| formula | space group | system | theory | remark | result |
|---|---|---|---|---|---|
| Cu-Au-In compound Cu₂AuIn₂ | P3m1 | - | GGA-PBEsol | - | DOS near E_F (about ±0.2 eV) 0.257 states/eV per atom |
| La2MnAlO6 | P4/mmm | at 5 GPa | GGA-PBEsol | doubtful | DOS near E_F (about ±0.2 eV) 0.176 states/eV per atom; spin polarization ratio near the Fermi energy -35.28 % |
| TaS2 | - | sheet, +3% biaxial strain in its plane | DFT-LDA | - | DOS near E_F (about ±0.2 eV) 0.558 states/eV per atom; strain energy per atom 20.55 meV per atom; mean in-plane stress (σ_xx + σ_yy)/2 (negative in compression) 3.323 N/m |
| tungsten niobium carbide WNb₂C₃ | P3̄m1 | +1% biaxial strain in the (0001) plane | GGA-PBE | - | DOS near E_F (about ±0.2 eV) 0.412 states/eV per atom; strain energy per atom 3.742 meV per atom; ⟨σ_∥⟩ (tension positive) 5.681 GPa |
| MoB (molybdenum monoboride) | I4₁/amd | - | MS2 | - | DOS near E_F (about ±0.2 eV) 0.327 states/eV per atom |
| potassium copper phosphide K₄CuP₂ | R3̄m | on the lattice of K4CdP2 | PBEsol+D3 | - | DOS near E_F (about ±0.2 eV) 0.555 states/eV per atom; spin polarization ratio near the Fermi energy -46.81 %; maximum local spin moment 0.156 μB |
| La₃Ni₂B₂N₃ | I4/mmm | +2.4% biaxial strain in the (001) plane | GGA-PBEsol | - | DOS near E_F (about ±0.2 eV) 0.337 states/eV per atom; strain energy per atom 11.61 meV per atom; ⟨σ_∥⟩ (tension positive) 5.589 GPa |
| Ni2InSb | Fm-3m | at 8 GPa | DFT-LDA | - | DOS near E_F (about ±0.2 eV) 0.485 states/eV per atom; mean carrier speed at the Fermi energy 4.826 10⁵ m/s |
| Co-Au-Cu compound CoAuCu | P3m1 | at 7.5 GPa | rSCAN | - | DOS near E_F (about ±0.2 eV) 0.578 states/eV per atom; maximum local spin moment 1.976 μB |
| Y-Hf-Fe-Co compound YHfFe₂Co₂ | Imm2 | - | GGA-PBE | - | DOS near E_F (about ±0.2 eV) 0.896 states/eV per atom; spin polarization ratio near the Fermi energy -39.35 %; maximum local spin moment 2.044 μB |
| Ti-Nb-Cu-Al compound TiNbCu₄Al₂ | Pmm2 | - | r2SCAN+rVV10 | - | DOS near E_F (about ±0.2 eV) 0.671 states/eV per atom |
| AlCu | Pmmn | +3.6% biaxial strain in the (010) plane, other dimensions held | GGA-PBE | - | DOS near E_F (about ±0.2 eV) 0.294 states/eV per atom; mean carrier speed at the Fermi energy 8.364 10⁵ m/s; strain energy per atom 24.30 meV per atom; ⟨σ_∥⟩ (tension positive) 7.356 GPa |
| LiPd | P-6m2 | - | GGA-PBEsol | - | DOS near E_F (about ±0.2 eV) 0.324 states/eV per atom; mean carrier speed at the Fermi energy 7.491 10⁵ m/s |
| tetragonal zirconium(II) hydride | - | - | r²SCAN | - | DOS near E_F (about ±0.2 eV) 0.200 states/eV per atom; mean carrier speed at the Fermi energy 4.486 10⁵ m/s |
| millerite (nickel monosulfide) | - | -1% biaxial strain in the (0001) plane | GGA-PBEsol | - | DOS near E_F (about ±0.2 eV) 0.454 states/eV per atom; strain energy per atom 2.347 meV per atom; ⟨σ_∥⟩ (tension positive) -2.704 GPa |
| molybdenum titanium silicide MoTiSi₂ | R3̄m | - | GGA-PBE | - | DOS near E_F (about ±0.2 eV) 0.608 states/eV per atom; mean carrier speed at the Fermi energy 3.563 10⁵ m/s |